Computed values

Q: What does r2SCAN+rVV10 give for SnS-structured monolayer SnSiSSe with Si and Se uppermost and Sn and S lowermost (after relaxation of an initially polar structure) (remark: not checked against measurements; the polarization's branch is taken from another method; another form is lower than the polar one)?
A: The in-plane polarization P_2D is 500 pC/m and the mean effective charge of a metal cation over its polar off-centre shift is 4.3 e.